When N on O's site in MgO (Fm-3m) (charge +1, spin 1, about D3d symmetry, nucleus: Mg with 5 O at 2.01 to 2.10 Å and 1 N at 2.22 Å, 2.22 Å from the atom with the most spin, mean of 6 alike) is calculated with HSE06, the e²qQ/h for ²⁵Mg is 2.16 MHz, the ηQ is 0.07, the Voronoi atomic spin population ρ is 0.010 electrons, the PAW-sphere s spin population of the atom is -0.001 electrons, the local p-channel spin population (PAW-sphere projection) is 0.001 electrons and the d-orbital spin population in the atom's PAW sphere is 0.002 electrons.
We ran r2SCAN on HSE06 geometries on Mg on Si's site next to interstitial H in 4H-SiC (P63mc) (4H polytype, charge +1, spin 1, on the quasi-cubic site of Si, about Cs symmetry, nucleus: Mg with 4 C at 2.10 to 2.16 Å, part of the defect, 2.13 Å from the atom with the most spin) and found that its e²qQ/h for ²⁵Mg is -2.33 MHz and its Voronoi atomic spin population ρ is 0.083 electrons.
We ran PBEsol on HSE06 geometries on a Mg-on-Si substitution next to a N-on-O substitution in α-quartz SiO2 (charge +1, spin 1, about C1 symmetry, nucleus: Mg with 4 O at 1.84 to 2.19 Å, part of the defect, 3.49 Å from the atom with the most spin) and found that its e²qQ/h for ²⁵Mg is 21.1 MHz and its Voronoi atomic spin population ρ is 0.000 electrons.